We ran r2SCAN on a tungsten-on-gallium substitution in zinc-blende gallium arsenide (F-43m, cubic) (charge -1, atom: As with 1 W at 2.43 Å and 3 Ga at 2.46 Å, 2.4 Å from the defect) and found that its net Bader charge on As in the ground state is -0.67 e and its defect-induced change in the Bader charge on arsenic is 0.00 e. We ran r2SCAN on Si on Ga's site next to Zn on Ga's site in CuAu-I ordered InGaAs2 (P-4m2) (In and Ga in alternate (001) planes (the real alloy is mostly random), charge 0, atom: As with 1 Si at 2.37 Å, 1 Zn at 2.53 Å and 2 In at 2.64 Å, 2.4 Å from the defect) and found that its net Bader charge on As in the ground state is -0.79 e and its defect-induced change in the Bader charge on arsenic is -0.10 e.